{"formula": "Ca3Tl2F8", "sg": "#12", "xc": "r2SCAN+rVV10", "distance to the next valence band [eV]": 0.17}